First-principles data

Compound; Symmetry; System; Method; Remark; Result
Na2YBiTe2Se2; P2/m; -; r2SCAN; -; "hole effective mass (harmonic mean over directions) 0.601 mₑ; maximum phonon frequency at Γ (simulation cell) 189.9 cm⁻¹; enthalpy of mixing ΔH_mix from the P2/m end members Na2YBiSe4 and Na2YBiTe4 18.04 meV atom⁻¹"
SrCa3Ge2O8; Pm; -; PBEsol+D3(BJ); -; V/N 11.9 Å^3/atom
KInO2; P63/mmc; -; r2SCAN; -; V/N 14.5 Å^3/atom
RuAl2; I4/mmm; -; r2SCAN; -; ΔEf -0.76 eV/atom
LiTiRuBi; F-43m; -; HSE06; -; calculated Eg 1.32 eV
lutetium tantalate; P2/c; +0.8% uniaxial strain along [010]; r2SCAN; without LO-TO splitting; highest optical phonon frequency at Γ 821 cm⁻¹
KS; P63/mmc; -; r2SCAN; -; static dielectric constant κ 6.2
Sc2HfIr2; P-3m1; +2.25% uniaxial strain along [11-20], other dimensions held; r2SCAN; -; "density of states within about 0.2 eV of the Fermi energy 0.577 states/eV per atom; elastic strain energy 6.986 meV atom⁻¹; uniaxial stress (+ tensile, − compressive) 4.861 GPa"
Cu4SnBi; F-43m; -; r2SCAN; -; V/N 16.2 Å^3/atom
TaRhFe; P6_3/mmc; -; PBEsol+DMFT; -; calculated Eg 0.00 eV
SnBiF5; C2/c; -; r2SCAN; -; "lowest Γ-point phonon frequency excluding acoustic modes (imaginary reported as negative) -85.11 cm⁻¹; average electronic part of the relative permittivity 2.902; mean long-wavelength refractive index 1.704"
ScCuGa2; R-3m; -; PBEsol; -; bulk modulus B0 93 GPa
CaZnGa2Al; I-4m2; -1.5% biaxial strain in the (001) plane; BLYP; -; "density of states within about 0.2 eV of the Fermi energy 0.222 states/eV per atom; elastic strain energy 3.252 meV atom⁻¹; mean in-plane stress (negative in compression) -1.625 GPa"
InGa2Al2P5; I-4m2; on the lattice of InGa2Al2As5; HSE06; -; lowest Γ-point phonon frequency excluding acoustic modes (imaginary reported as negative) 72.52 cm⁻¹
InGa3P3Sb; P3m1; -; PET-MAD-S 1.6 (machine-learned potential); -; bulk modulus B0 66 GPa
Na2ThP2; P-3m1; -; PET-OMat-S+D3(BJ) (machine-learned potential); -; lowest Γ-point phonon frequency excluding acoustic modes (imaginary reported as negative) 129.0 cm⁻¹